Calculated properties

rock-salt LaSe (space group Fm-3m) | PET-MAD (a learned potential that was trained on r2SCAN), at its own relaxed structure and not DFT's | formation energy per atom -2.26 eV/atom; vs measured: formation enthalpy -405 kJ/mol (cubic, 298 K)